DFT results

Formula & Space group & System & Functional & Remark & Result \\
\hline
HgZnSe2 & P3m1 & (11-20) surface, 6.2 Å film & PBEsol & - & average nearest-neighbour interatomic distance 2.454 angstrom; distance between the top and bottom atomic planes of the slab 4.670 angstrom; shortest interatomic distance 2.380 angstrom \\
tetragonal Fe2SeTe & P4mm & two-dimensional (2D) nanosheet, 4 layers & rev-vdW-DF2 & doubtful & E_vac − EF 4.42 eV \\
diamond-cubic Ge & Fd-3m & (001) surface, 15.6 Å film, hydrogen-capped & PBE+D3(BJ) & - & CBM depth below vacuum 3.77 eV \\
rhombohedral InMg4Sb & R-3m & (11-20)-oriented surface, 9.5 Å film & PBEsol & doubtful & DOS near EF (about ±0.2 eV) 0.135 states/eV per atom \\
rhombohedral HfCaO2F2 & R3m & (11-20)-oriented surface, 5.6 Å film & PBE & - & surface energy 0.59 J m⁻² \\
LiInTe2 & P4/mmm & neutral Te vacancy (next to 2 In and 4 Li), 32-atom cell, from the pure elements & PBE & doubtful: it includes the strain energy of another functional's geometry & formation energy 0.02 eV \\
trigonal Pt4S3Se5 & P3m1 & - & r2SCAN & doubtful & DOS near EF (about ±0.4 eV) 0.172 states/eV per atom \\
Heusler-type Mn3Si & - & (110)-oriented surface, 8.0 Å film & revPBE & doubtful & net magnetic moment μ 0.95 μ_B/atom \\
rhombohedral Zr3S2Se4 & R3 & As at the S position (site 2 of 2), 1 in 8 & PBE+D3(BJ) & doubtful & substitutional energy 2.40 eV \\
rhombohedral Ni2CoRuSi8 & R-3m & - & PBEsol & - & DOS near EF (about ±0.4 eV) 0.280 states/eV per atom \\
tetragonal AlZnPt6 & P4/mmm & - & PBEsol & - & unit-cell edge length a 3.879 angstrom; unit cell dimension c 7.725 angstrom; D_calc 18.04 g cm⁻³; average nearest-neighbour interatomic distance 2.729 angstrom; mean separation ⟨d⟩ between platinum and its 12 closest neighbors 2.739 angstrom \\
monoclinic Sn2SeTe & P21/m & - & HSE06@PBE & - & theoretical minimum vertical band gap 0.962 eV \\
rhombohedral LiAgCl2 & R-3m & (10-10)-oriented surface, 4.3 Å film & PBEsol & - & theoretical Eg 1.48 eV \\
tetragonal NiRu & P4/mmm & (110)-oriented surface, 10.9 Å film & PBEsol & - & E_vac − EF 5.01 eV \\
monoclinic Na2PS3 & C2/m & (110)-oriented surface, 5.6 Å film & HSE06@PBE & - & VBM depth below vacuum 5.72 eV \\
rhombohedral NiPtSe2 & R3m & - & PBE+D3(BJ) & - & DOS near EF (about ±0.2 eV) 0.564 states/eV per atom; Fermi-surface average of vF 5.767 10⁵ m/s \\
B2 HfRu & Pm-3m & (110) surface, 6.8 Å film & LDA & - & E_vac − EF 4.69 eV \\
trigonal SnSi2CGe2 & P3m1 & B at the Si position (next to 1 C), under -2% of biaxial strain in the (0001) plane (on the ordered crystal's own axes), 12.5% B & PBEsol & - & unit-cell edge length a 3.716 angstrom; unit cell dimension c 9.306 angstrom; average nearest-neighbor distance at the doped site 1.603 angstrom; volumetric strain based on volume per atom -0.980 % \\
BiSb & - & slab model of the (11-20) surface, about 9 Å thick & HSE06@PBE & - & CBM depth below vacuum 4.20 eV \\
monoclinic ZnMg4O5 & C2/m & (100)-oriented surface, 4.3 Å film & r2SCAN+rVV10 & doubtful: it includes the strain energy of another functional's geometry & surface energy 3.39 J m⁻² \\
tetragonal SnSiO4 & P-421m & (100)-oriented surface, 11.3 Å film & PBE & - & VBM depth below vacuum 7.41 eV \\
orthorhombic TiHfGe2Si2 & F222 & (110)-oriented surface, 4.3 Å film & PBEsol & - & E_vac − EF 4.14 eV \\
orthorhombic Ni2GeSi & Pmc21 & (010)-oriented surface, 5.6 Å film & PBE & doubtful: it includes the strain energy of another functional's geometry & surface energy 2.04 J m⁻² \\
orthorhombic Zn2HgS2Se & Imm2 & - & PET-OMAD-S (machine-learned potential) & - & GH 25.37 GPa; Hill Young's modulus EH 67.39 GPa \\